First-principles data

## H_i in a melt-quenched a-InGaZnO4 model, dT/dt = -3 K/ps during the quench, Fermi energy at E_C, chemical potential set by ½H2
HSE06 (relaxed in HSE06) results
remark: a learned potential made the glass; the activation energy is too high, to judge by measurements
std. dev. over samples of the combined lowest formation energy and long-range migration barrier, charge +1: 0.06 eV